crystal	case	functional	remark	result
interstitial C near the interface of SiO2 on the polar faces of 4H-SiC	2.1 Å into the amorphous SiO2 from interface 1, the Si face, (0001), of 4H-SiC against SiO2, bonded to 1 O at charge +2, bonded to 1 H + 1 O + 1 Si at charge -1	r²SCAN	one site in one model; the defect moves or rebonds away from this site; the same calculation in HSE06 missed its lab check	effective correlation energy U (charge 0) 2.98 eV
near-interface H interstitial in the o-Hf<sub>0.5</sub>Zr<sub>0.5</sub>O<sub>2</sub>(100)/a-Al<sub>2</sub>O<sub>3</sub> stack	0.9 Å into the orthorhombic Hf0.5Zr0.5O2 from interface 2, bonded to 1 O at charge +1, bonded to 1 Al + 1 Hf + 1 Zr at charge -1	HISS	one site in one model; the H stays a proton, with its electrons on the stack's own atoms; the same calculation in HSE06 missed its lab check	effective correlation energy U (charge 0) -2.64 eV
V_Ga near the HfO<sub>2</sub>/(0001)-oriented GaN interface	3.5 Å into the GaN from interface 1, the Ga face, (0001), of GaN against HfO2, at a site bonded to 4 N	HISS	one site in one model; the defect moves or rebonds away from this site; includes a wider rearrangement of the stack; a broken-symmetry spin state; the same calculation in HSE06 missed its lab check	effective correlation energy U (charge +1) -0.85 eV
V_Ga near the Al<sub>2</sub>SiO<sub>5</sub>/(0001)-oriented GaN interface	3.5 Å into the GaN from interface 1, the Ga face, (0001), of GaN against Al2SiO5, at a site bonded to 4 N	r²SCAN	one site in one model; includes a wider rearrangement of the stack; the same calculation in HSE06 missed its lab check	effective correlation energy U (charge 0) -0.23 eV
interstitial-type In defect near the boundary of non-crystalline HfO<sub>2</sub> on non-crystalline InGaZn<sub>4</sub>O<sub>7</sub>	0.4 Å into the amorphous HfO2 from interface 1, bonded to 4 O at charge +3, bonded to 3 O at charge +1	TASK	one site in one model; includes a wider rearrangement of the stack; the defect moves or rebonds away from this site; not converged with the cell's size; its depth differs with its charge; the same calculation in HSE06 missed its lab check	effective correlation energy U (charge +2) -1.18 eV
near-interfacial V_O in an amorphous Al<sub>2</sub>O<sub>3</sub>/SiO<sub>2</sub> bilayer, both layers amorphous	4.7 Å into the amorphous SiO2 from interface 1, at a site bonded to 2 Si	HSE06	one site in one model; the carrier is trapped on other atoms nearby; its rebonding leaves an atom further out short of a bond; this method missed its lab check	effective correlation energy U (charge +1) -1.89 eV
hydrogen at an interstitial site near the junction of monoclinic-phase ZrO<sub>2</sub>(001) and amorphous SiO<sub>2</sub>	1.5 Å into the amorphous SiO2 from interface 1, bonded to 1 O at charge +1, bonded to 1 Si at charge -1	HSE06	one site in one model; includes a wider rearrangement of the stack; the H stays a proton, with its electrons on the stack's own atoms; not converged with the cell's size; its depth differs with its charge; this method missed its lab check	effective correlation energy U (charge 0) -2.04 eV
an O vacancy near the interface of amorphous SiO2 on monolayer MoS2	7.3 Å into the amorphous SiO2 from interface 2, at a site bonded to 2 Si	r2SCAN+rVV10	one site in one model; not converged with the cell's size; the same calculation in HSE06 missed its lab check	effective correlation energy U (charge +1) -2.31 eV
As-vacancy defect close to the Al<sub>2</sub>O<sub>3</sub>-on-InAs(001) interface (InAs termination: In)	2.0 Å into the InAs from interface 1, the upper cation-terminated (001) face of InAs against Al2O3, at a site bonded to 4 In	HSE06	one site in one model; a nearby site is lower; a lower state of another sort isn't counted; includes a wider rearrangement of the stack; the defect moves or rebonds away from this site; not converged with the cell's size; this method missed its lab check	effective correlation energy U (charge +2) -0.36 eV
interstitial H near the interface of amorphous Al2O3 on SnO(001)	4.9 Å into the amorphous Al2O3 from interface 2, bonded to 1 O at charge +1, bonded to 2 Al at charge -1	TASK	one site in one model; its depth differs with its charge; the same calculation in HSE06 missed its lab check	effective correlation energy U (charge 0) -3.00 eV
Al on Si's site near the interface of SiO2 on the polar faces of Al0.25Ga0.75N	1.7 Å into the amorphous SiO2 from interface 1, the metal face, (0001), of Al0.25Ga0.75N against SiO2, at a site bonded to 4 O	TASK	one site in one model; involves a charge at which the stack's own anions bond to each other; the same calculation in HSE06 missed its lab check	effective correlation energy U (charge 0) 0.58 eV
H interstitial near the interface between HfO<sub>2</sub>/SiO<sub>2</sub> and Si<sub>0.75</sub>Ge<sub>0.25</sub>(001) strained to Si	0.3 Å into the amorphous SiO2 from interface 4, the lower (001) face of Si0.75Ge0.25 against SiO2, bonded to 1 O at charge +1, bonded to 1 Si at charge -1	HSE06	one site in one model; its rebonding leaves an atom further out short of a bond; not converged with the cell's size; its depth differs with its charge; this method missed its lab check	effective correlation energy U (charge 0) -1.67 eV